According to WC, the intermetallic AuAl(001) surface in P4/nmm, no. 129 (10.5 Å film) has a γ_surf of 0.97 J m⁻².

According to DFT-r2SCAN, the (0001) face of YbAl2Ge2 (ytterbium aluminum germanide) in P-3m1, no. 164 (6.7 Å film) has a γ_surf of 0.92 J m⁻².

According to DFT-r2SCAN, the AlB2-type TiB2(10-11) surface in P6/mmm, no. 191 (10.1 Å film) has a γ_surf of 3.26 J m⁻².

At the MACE-MPA-0 (machine-learned potential) level, the (11-20) face of La2GaTe (lanthanum gallium telluride) in R-3m, no. 166 (6.5 Å film) shows a γ_surf of 0.70 J m⁻².

According to MACE-MPA-0 (machine-learned potential), the intermetallic YScIrNi(110) surface in F-43m, no. 216 (6.9 Å film) has a γ_surf of 1.17 J m⁻².

At the DFT-r2SCAN level, the (100) face of CaScSe2 (calcium scandium selenide) in P4/nmm, no. 129 (4.0 Å film) shows a γ_surf of 0.80 J m⁻².

According to r2SCAN+rVV10, the (010) surface of Mg2Nb2O7 in C2/m (4.4 Å film) has a γ_surf of 0.94 J m⁻².

According to DFT-r2SCAN, the (10-10) surface of Ba2PrSbO6 in R-3 (3.5 Å film) has a γ_surf of 1.02 J m⁻².

According to DFT-HSE06, the (10-10) face of GaAl2N3 (gallium aluminum nitride) in P31m, no. 157 (4.7 Å film) (remark: doubtful: it includes the strain energy of another functional's geometry) has a γ_surf of 2.27 J m⁻².

At the DFT-r2SCAN level, the (100) face of IrPdGe (iridium palladium germanide) in P4/nmm, no. 129 (5.8 Å film) shows a γ_surf of 1.58 J m⁻².

According to r2SCAN+SOC, the (110) surface of Ge2SbTe4 in C2/m (3.9 Å film) (remark: doubtful: it includes the strain energy of another functional's geometry) has a γ_surf of 0.19 J m⁻².

According to r2SCAN+rVV10, the intermetallic La3NiSn(10-10) surface in P6_3/mmc, no. 194 (12.8 Å film) has a γ_surf of 0.79 J m⁻².

According to DFT (LDA), the intermetallic Mg2Ag3In(11-20) surface in P-3m1, no. 164 (7.0 Å film) (remark: doubtful: it includes the strain energy of another functional's geometry) has a γ_surf of 0.97 J m⁻².

According to DFT-r2SCAN, the (100) face of CaPd2Sb (calcium palladium antimonide) in Pnma, no. 62 (11.3 Å film) has a γ_surf of 1.11 J m⁻².

According to DFT (LDA), the In2GeS(110) surface in I-42d, no. 122 (8.5 Å film) (remark: doubtful: it includes the strain energy of another functional's geometry) has a γ_surf of 0.57 J m⁻².

According to DFT-PBEsol, the intermetallic SrPdNiZn(11-20) surface in R3m, no. 160 (6.4 Å film) has a γ_surf of 1.17 J m⁻².

At the MACE-MPA-0 (machine-learned potential) level, the (11-20) face of Li2SrSe2 (lithium strontium selenide) in P-3m1, no. 164 (10.7 Å film) shows a γ_surf of 0.55 J m⁻².

At the DFT (LDA) level, the intermetallic VMn2Co(110) surface in Fm-3m, no. 225 (8.0 Å film) (remark: doubtful: it includes the strain energy of another functional's geometry) shows a γ_surf of 3.26 J m⁻².

According to DFT-PBEsol, the (110) surface of ZrTi4Co in P4/mmm (6.3 Å film) has a γ_surf of 1.91 J m⁻².

At the DFT-HSE06 level, the Ti3NSe(110) surface in Cmcm, no. 63 (9.2 Å film) (remark: doubtful: it includes the strain energy of another functional's geometry) shows a γ_surf of 1.65 J m⁻².

According to DFT-HSE06, the intermetallic Mn3Co4Ga(100) surface in I4/mmm, no. 139 (7.9 Å film) (remark: doubtful: it includes the strain energy of another functional's geometry) has a γ_surf of 1.23 J m⁻².

According to AM05, the (100) surface of RhAg2F8 in C2/m (9.6 Å film) (remark: doubtful: it includes the strain energy of another functional's geometry) has a γ_surf of 0.18 J m⁻².

At the WC level, the (010) surface of RhPd5 in Cmmm (11.6 Å film) (remark: doubtful: it includes the strain energy of another functional's geometry) shows a γ_surf of 1.93 J m⁻².

At the DFT-r2SCAN level, the (001) surface of CaNiSi2 in Cmcm (7.8 Å film) shows a γ_surf of 1.32 J m⁻².

At the DFT-HSE06 level, the intermetallic IrCo2NiGa4(11-20) surface in R-3m, no. 166 (6.2 Å film) (remark: doubtful: it includes the strain energy of another functional's geometry) shows a γ_surf of 1.28 J m⁻².

At the DFT-PBEsol level, the (110) face of MgZn2O3 (magnesium zinc oxide) in C222_1, no. 20 (12.9 Å film) shows a γ_surf of 1.78 J m⁻².

At the EAM (force field) level, the (110) surface of TiAu2Al in Fm-3m (9.0 Å film) shows a γ_surf of 1.00 J m⁻².

According to DFT-HSE06, the Fe2MnGeN(100) surface in I4/mcm, no. 140 (7.7 Å film) (remark: not the ground state; doubtful: it includes the strain energy of another functional's geometry) has a γ_surf of 0.80 J m⁻².

According to DFT-HSE06, the (001) surface of NiCuTe in P4/nmm (11.5 Å film) (remark: doubtful: it includes the strain energy of another functional's geometry) has a γ_surf of 0.44 J m⁻².

At the r2SCAN+rVV10 level, the (010) surface of Ni7Al3 in C2/m (5.4 Å film) shows a γ_surf of 2.56 J m⁻².

According to PET-OMat-S (machine-learned potential), the intermetallic LaSc5Rh4(110) surface in P4/mmm, no. 123 (9.1 Å film) has a γ_surf of 1.18 J m⁻².

According to PET-MAD-S 1.6 (machine-learned potential), the PtPdTe2Se2(010) surface in P2_1/c, no. 14 (16.3 Å film) has a γ_surf of 0.28 J m⁻².